[r2SCAN] nickel monosilicide in Pnma, #62, suspended (001)-oriented film, 0.84 nm in thickness,, 12 atomic layers, Si termination top and bottom, bulk-truncated d12(Si–Ni) = 0.59 Å, ordered O adatoms (5.9 nm⁻²) on the top face only, 300 K, I ∥ [100] (remark: not checked against measurements; for the clean film: a slightly lower magnetic state may exist): ballistic conductance relative to the clean film along the same crystal direction = 0.925
[ωB97M(2)//PBE0-D3(BJ)] the gas-phase reaction SiCl3(O2CH) → SiHCl3 + CO2 (remark: not checked against measurements): HTS − H_reactants at 298 K, single step = 240.2 kJ mol⁻¹
[rev-vdW-DF2] H2O(a) + O(a) → 2 OH(a) step at the Al3Ti(110) surface terminated by Al atoms (remark: not checked against measurements): reaction energy with each species adsorbed separately = -0.20 eV
[transition-state theory on r2SCAN+rVV10] bare Ru(0001) surface, reaction C6H13S* + H2O → HexSH + OH* at a full inhibitor layer of hexanethiol (bound by HexSH → C6H13S* + ½ H2; 5.7 per nm²), 10 Pa gas pressure, 1.57 nm² cell (remark: this method missed its lab check on layers' densities and losses; a higher saddle may lie on the way; the loss may only thin the layer): log10 of the site-normalised net rate (s⁻¹) at 150 °C, parallel reactions not considered = -22.5, log10 of the site-normalised net rate (s⁻¹) at 250 °C, parallel reactions not considered = -16.8, log10 of the site-normalised net rate (s⁻¹) at 350 °C, parallel reactions not considered = -12.9, log10 of the site-normalised net rate (s⁻¹) at 450 °C, parallel reactions not considered = -10.1
[RPBE on rescaled r2SCAN geometries] copper in Fm-3m, #225, (111) cleavage through a layer of interstitial F, Γ_F = 4.52 nm⁻² (1 per 4 primitive 2D cells), cell charge q = 0, cleaved between atomic planes spaced by 2.06 Å (remark: not checked against measurements): relaxed ΔW_sep per F atom (bulk-to-surface E_seg, negative if embrittling) = -2.92 eV, relaxed (W_sep − W_sep,pure)/W_sep,pure = -90.0 %, relaxed cleavage energy (sum over both faces) = 0.222 J m⁻²
[r2SCAN+rVV10//rev-vdW-DF2] Si3H8(ads) → SiH3SiH2(ads) + SiH3(ads) on Si-terminated t-WSi2(112) (remark: not checked against measurements): reaction energy with each species adsorbed separately = -1.58 eV
[r2SCAN] amorphous Ni60Nb40, without spin, neighbours within 0.45 Å of the summed covalent radii (remark: a learned potential made the glass): average Nb-Nb distance = 3.10 Å, mean bond length between neighboring niobium and nickel atoms = 2.71 Å, average Ni-Ni distance = 2.53 Å
[HISS + transition-state theory with a kT/h prefactor] V_O near the a-HfO2/a-In2O3 interface, 0.0 Å into the amorphous HfO2 from interface 1, total charge +1, reaction: H in the O vacancy → the vacancy + H on a nearby anion (remark: one path at one site in one model; an end point may not be fully relaxed; may include a change elsewhere in the stack; more than one step, with one saddle converged; not checked against measurements): log₁₀ of the forward reaction rate (s⁻¹) including zero-point energy at 125 °C = -16.3, log₁₀ of the forward reaction rate (s⁻¹) including zero-point energy at 400 °C = -4.2
[DD-PBE0 on HSE06 geometries] bixbyite indium sesquioxide, Cr substitutional on In, charge +1, spin 1, on the In site with 6 O at a mean 2.19 Å, about C2 symmetry, nucleus: In with 6 O at 2.16 to 2.30 Å, 3.79 Å from the atom with the most spin, mean of 2 alike (remark: the isotropic part lacks core polarization): ¹¹⁵In isotropic hyperfine constant = 10.2 MHz, ¹¹⁵In dipolar hyperfine coupling T (A∥ = A_iso + 2T) = 0.46 MHz
[rev-vdW-DF2//r2SCAN+rVV10] amorphous SiO2 surface with an OH density of 4.1 nm⁻², reaction Hacac → acac* + H* (by O-H scission, opening one of the surface's Si-O bonds; Hacac = acetylacetone (enol)), surface cell area 1.45 nm² (remark: not checked against measurements; one patch of a glass that a learned potential made; the slab has a lower form): final-state energy with products adsorbed, relative to reactants at infinite separation = -0.66 eV
[r2SCAN] gallium mononitride, vacancy-mediated Si diffusion on the Ga sublattice, path: the lowest for long-range travel within one plane, charge -2 (remark: not checked against measurements): migration barrier = 3.54 eV
[CCSD(T)//ωB97X-D3(BJ)] reaction AlCl(NH2)2(g) + e⁻ → AlCl(NH2)⁺(g) + NH2(g) + 2e⁻ (remark: not checked against measurements): thermochemical threshold Eth(0 K) = 11.89 eV